Calculations on a cubic GeTe(111)/InP(111)B stack, lattice match 3 with r²SCAN+rVV10 with HSE06 band edges yield a valence offset (film less substrate) of 0.603 eV and a conduction offset (film less substrate) of -0.497 eV.
Calculations on a cubic CsPbBr3(110)/ScAlN2(010) [wurtzite (10-10)] stack with r²SCAN+rVV10 with HSE06 band edges yield a valence offset (film less substrate) of 0.774 eV and a conduction offset (film less substrate) of -2.41 eV.
Calculations on a cubic ZrO2(110)/TiPtSn(110) stack with r²SCAN+rVV10 with HSE06 band edges yield a valence offset (film less substrate) of -3.48 eV and a conduction offset (film less substrate) of 0.311 eV.
Calculations on a BeO(11-20)/ErAuSn(110) stack with r²SCAN+rVV10 with HSE06 band edges (remark: 4f levels left out) yield a valence offset (film less substrate) of -5.24 eV and a conduction offset (film less substrate) of 4.33 eV.
Calculations on a BaO(100)/HfSe3(001) stack with r²SCAN+rVV10 with HSE06 band edges yield a valence offset (film less substrate) of 0.155 eV and a conduction offset (film less substrate) of 2.56 eV.
With r²SCAN+rVV10 with HSE06 band edges, we obtain for a KDyS2(0001)/Ta3N5(001) stack (remark: 4f levels left out) a valence offset (film less substrate) of 0.376 eV and a conduction offset (film less substrate) of 1.30 eV.
With r²SCAN+rVV10 with HSE06 band edges, we obtain for a KO(010)/monoclinic ZrO2(11-1) stack a valence offset (film less substrate) of 1.85 eV and a conduction offset (film less substrate) of 0.890 eV.
Calculations on an OsP2(101)/Cu2CdSiTe4(001) stack with r²SCAN+rVV10 with HSE06 band edges yield a valence offset (film less substrate) of -0.219 eV and a conduction offset (film less substrate) of 0.0179 eV.
With r²SCAN+rVV10 with HSE06 band edges, we obtain for a BaZrO3(100)/hexagonal CdS(10-10) stack a valence offset (film less substrate) of -0.919 eV and a conduction offset (film less substrate) of 1.57 eV.
With r²SCAN+rVV10 with HSE06 band edges, we obtain for a TlInS2(0001)/hexagonal BN(0001) stack a valence offset (film less substrate) of 2.56 eV and a conduction offset (film less substrate) of -2.18 eV.
With r²SCAN+rVV10 with HSE06 band edges, we obtain for a KMgF3(100)/BaO(100) stack a valence offset (film less substrate) of -3.96 eV and a conduction offset (film less substrate) of 2.61 eV.
With r²SCAN+rVV10 with HSE06 band edges, we obtain for P-3m1 La2O3(0001) on R-3m RbErO2(10-14), fit 2 (remark: 4f levels left out) a valence offset (film less substrate) of -0.0932 eV and a conduction offset (film less substrate) of 0.0913 eV.
With r²SCAN+rVV10 with HSE06 band edges, we obtain for a SnSe(010) (Cmcm)/TiO2(100) (P42/mnm) stack a valence offset (film less substrate) of 2.95 eV and a conduction offset (film less substrate) of 0.0609 eV.
With r²SCAN+rVV10 with HSE06 band edges, we obtain for a CaB2O4(101)/SrSe(100) stack a valence offset (film less substrate) of -3.47 eV and a conduction offset (film less substrate) of 0.811 eV.
With r²SCAN+rVV10 with HSE06 band edges, we obtain for a cubic GeTe(111)/Ge2Sb2Te5(0001) stack a valence offset (film less substrate) of 0.426 eV and a conduction offset (film less substrate) of 0.375 eV.
Calculations on R3m RbIO3(11-20) on P-3m1 MgBr2(0001) with r²SCAN+rVV10 with HSE06 band edges yield a valence offset (film less substrate) of 1.55 eV and a conduction offset (film less substrate) of -0.318 eV.
Calculations on Pnma Sr3GeO(010) on P63mc CdS(11-20) with r²SCAN+rVV10 with HSE06 band edges yield a valence offset (film less substrate) of 1.43 eV and a conduction offset (film less substrate) of -0.101 eV.
With r²SCAN+rVV10 with HSE06 band edges, we obtain for P63/mmc LiO(11-20) on R3c LiTaO3(11-20) a valence offset (film less substrate) of 0.785 eV and a conduction offset (film less substrate) of -0.0968 eV.
Calculations on Pbca HfO2(011) on P21/m ZrS3(001) with r²SCAN+rVV10 with HSE06 band edges yield a valence offset (film less substrate) of -0.392 eV and a conduction offset (film less substrate) of 3.65 eV.
With r²SCAN+rVV10 with HSE06 band edges, we obtain for a ScAlO3(100)/Ge(110) stack a valence offset (film less substrate) of -4.28 eV and a conduction offset (film less substrate) of 1.59 eV.
Calculations on a monoclinic ZrO2(110)/Ba2HfS4(101) stack with r²SCAN+rVV10 with HSE06 band edges yield a valence offset (film less substrate) of -1.51 eV and a conduction offset (film less substrate) of 2.07 eV.
With r²SCAN+rVV10 with HSE06 band edges, we obtain for a hexagonal MoTe2(0001)/LiOH(001) stack a valence offset (film less substrate) of 1.26 eV and a conduction offset (film less substrate) of -3.71 eV.
With r²SCAN+rVV10 with HSE06 band edges, we obtain for a BaSe(100)/Sr4P2O(001) stack, lattice match 2 a valence offset (film less substrate) of -1.24 eV and a conduction offset (film less substrate) of -0.474 eV.
Calculations on a LaSeF(10-10)/PbS(100) stack with r²SCAN+rVV10 with HSE06 band edges yield a valence offset (film less substrate) of -1.00 eV and a conduction offset (film less substrate) of 1.00 eV.
Calculations on a BaO2H2(001)/Si(111) stack with r²SCAN+rVV10 with HSE06 band edges yield a valence offset (film less substrate) of -2.54 eV and a conduction offset (film less substrate) of 2.82 eV.
Calculations on a cubic GeTe(100)/CuGaO2(01-12) stack with r²SCAN+rVV10 with HSE06 band edges yield a valence offset (film less substrate) of 1.27 eV and a conduction offset (film less substrate) of -0.890 eV.
With r²SCAN+rVV10 with HSE06 band edges, we obtain for a TiS3(001)/Ge(111) stack a valence offset (film less substrate) of -0.366 eV and a conduction offset (film less substrate) of 0.0498 eV.
Calculations on P63/mmc MoTe2(0001) on I4/mmm Ba2ZrS4(001) with r²SCAN+rVV10 with HSE06 band edges yield a valence offset (film less substrate) of 0.191 eV and a conduction offset (film less substrate) of 0.0376 eV.
Calculations on an YCuS2(100)/BaTe2(101) stack with r²SCAN+rVV10 with HSE06 band edges yield a valence offset (film less substrate) of -0.760 eV and a conduction offset (film less substrate) of 0.811 eV.
Calculations on a Ba3SiO5(112)/cubic LaAlO3(110) stack with r²SCAN+rVV10 with HSE06 band edges yield a valence offset (film less substrate) of 1.59 eV and a conduction offset (film less substrate) of 1.66 eV.
Calculations on a GeSb2Te4(0001)/Mg4Nb2O9(0001) stack with r²SCAN+rVV10 with HSE06 band edges yield a valence offset (film less substrate) of 1.52 eV and a conduction offset (film less substrate) of -3.50 eV.
With r²SCAN+rVV10 with HSE06 band edges, we obtain for a GaAsO4(0001)/Si(111) stack a valence offset (film less substrate) of -3.60 eV and a conduction offset (film less substrate) of 0.594 eV.